Calculated properties

[MACE-MPA-0 (machine-learned potential)] ordered TaGe₀.₂₅Si₁.₇₅ (space group P4mm, tetragonal): energy of formation = -0.4 eV per atom